Q: What does r2SCAN+rVV10 give for a rearranged, initially bare monoclinic HfO2(001) surface at an adsorbed HBr coverage of 2.8 nm⁻² (1.05 nm² surface cell) (remark: from a provisional projection)?
A: The initial-state average ICOHP of the back bonds to O left unbroken, for surface Hf that gains 1 added Br neighbours is -5.34 eV and the final-state average ICOHP of the unbroken back bonds to O of surface Hf atoms having 1 added Br neighbours is -4.83 eV.

Q: What does r2SCAN+rVV10 give for HBr-adsorbed MgO(100) (surface density 0.7 HBr nm⁻², no preadsorbed species) (1.41 nm² surface cell) (remark: from a provisional projection)?
A: The initial-state average ICOHP of the back bonds to O left unbroken, for surface Mg that gains 1 added Br neighbours is -1.37 eV and the final-state average ICOHP of the unbroken back bonds to O of surface Mg atoms having 1 added Br neighbours is -1.20 eV.

Q: What does r2SCAN+rVV10 give for OH-terminated a-InGaZnO4 (rearranged) after substitution of F for 6.9 OH per nm² (1.16 nm² surface cell) (remark: from a provisional projection; one patch of a glass that a learned potential made)?
A: The initial-state average ICOHP of the back bonds to O left unbroken, for surface Zn that gains 1 added F neighbours is -1.66 eV and the final-state average ICOHP of the unbroken back bonds to O of surface Zn atoms having 1 added F neighbours is -1.65 eV.

Task: estimate the r2SCAN+rVV10 result for hydroxylated bixbyite In2O3 (111) surface, bridging OH density 3.4 nm⁻², following replacement of 1.1 OH nm⁻² by Cl (1.78 nm² surface cell) (remark: from a provisional projection).
Answer: initial-state average ICOHP of the back bonds to O left unbroken, for surface In that gains 1 added Cl neighbours -3.42 eV and final-state average ICOHP of the unbroken back bonds to O of surface In atoms having 1 added Cl neighbours -3.51 eV

Q: What does r2SCAN+rVV10 give for restructured clean β-Ga2O3(010) after a surface hydrogen uptake of 2.9 atoms nm⁻² (1.37 nm² surface cell) (remark: a rebuilt layer, which a real surface needn't reach; from a provisional projection)?
A: The initial-state average ICOHP of the back bonds to O left unbroken, for surface Ga that gains 1 added H neighbours is -4.03 eV and the final-state average ICOHP of the unbroken back bonds to O of surface Ga atoms having 1 added H neighbours is -5.17 eV.

Q: What does r2SCAN+rVV10 give for initially bare anatase TiO2(101), after replacing 3.4 O per nm² by 2 F each (1.16 nm² cell) (remark: from a provisional projection)?
A: The initial-state average ICOHP of the back bonds to O left unbroken, for surface Ti that gains 1 added F neighbours is -3.76 eV and the final-state average ICOHP of the unbroken back bonds to O of surface Ti atoms having 1 added F neighbours is -4.35 eV.

Q: What does r2SCAN+rVV10 give for hydroxylated monoclinic ZrO2(-111), with 4.5 bridging OH per nm², after adsorbing 1.5 HCl per nm² (1.33 nm² cell) (remark: a rebuilt layer, which a real surface needn't reach; from a provisional projection)?
A: The initial-state average ICOHP of the back bonds to O left unbroken, for surface Zr that gains 1 added Cl neighbours is -3.87 eV and the final-state average ICOHP of the unbroken back bonds to O of surface Zr atoms having 1 added Cl neighbours is -4.01 eV.

Task: estimate the r2SCAN+rVV10 result for S-substituted wurtzite ZnO(10-10) (6.0 O per nm² replaced, starting from the bare surface) (1.34 nm² surface cell) (remark: from a provisional projection).
Answer: initial-state average ICOHP of the back bonds to O left unbroken, for surface Zn that gains 1 added S neighbours -2.06 eV and final-state average ICOHP of the unbroken back bonds to O of surface Zn atoms having 1 added S neighbours -1.94 eV